We ran r2SCAN+rVV10 on tetragonal Cs2CoMnF6 (I4/mmm, no. 139) and found that its heat of formation is -2.81 eV atom⁻¹.
We ran r2SCAN+rVV10 on trigonal BaIr2As2 (P3_221, no. 154) and found that its B_0 is 118 GPa.
When triclinic CrReO6 (P1, no. 1) is calculated with r2SCAN, the maximum magnetic moment on an individual atom is 0.67 μB, the magnetisation μ_0M is 0.00 T and the energy of the lowest non-ferromagnetic order relative to the ferromagnetic state is -46 meV per magnetic atom.
When tetragonal MoN2Cl4 (I4/m, no. 87) is calculated with r2SCAN+U+rVV10, the mean atomic volume is 22.4 Å³/atom.
When Cs4SrS3 (Cmc21) is calculated with HSE06, on r2SCAN's cells, the dE_g/dP (HSE06) is 140 meV per GPa and the derivative of the HSE06 energy gap with respect to ln V is -2.10 eV.
We ran PBEsol on tetragonal Sc5FeGe2 (I4/mcm, no. 140) and found that its ρ_calc is 4.72 g/cm³ and its density of states at the Fermi level is 0.83 per eV per atom.
We ran r2SCAN on tetragonal MnFeIr2 (P4/mmm, no. 123) and found that its maximum magnetic moment on an individual atom is 3.59 μB, its magnetisation μ_0M is 0.00 T, its abs((N_↑ − N_↓)/(N_↑ + N_↓)) at E_F is 0.0 % and its energy of the lowest non-ferromagnetic order relative to the ferromagnetic state is -67 meV per magnetic atom.
When rhombohedral Sc2Mo4Al3B6 (R-3m, no. 166) is calculated with PBE, the mean atomic volume is 12.4 Å³/atom.
When monoclinic Tl2C2O5 (C2, no. 5) is calculated with r2SCAN, the mean atomic volume is 17.5 Å³/atom.
We ran PBE on monoclinic MgCrO2 (P2/c, no. 13) and found that its computed bandgap is 1.55 eV.
When Mn2NiAuSb2 (P-4m2) is calculated with r2SCAN, the magnetic moment is 1.50 μ_B/atom.
We ran r2SCAN on cubic LiSrBi (F-43m, no. 216) and found that its heat of formation is -0.85 eV atom⁻¹.